formula & space group & theory & result \\
\hline
zirconium tribromide & #193 & r2SCAN+rVV10 & maximum local spin magnetic moment μ$_{spin}$ within a sphere 0.17 Bohr magnetons; energy of the lowest competing magnetic order relative to the lowest altermagnetic order -0.3 meV per magnetic atom \\
RbMn3FeO8 & Cm & r2SCAN+U & maximum local spin magnetic moment μ$_{spin}$ within a sphere 3.93 Bohr magnetons \\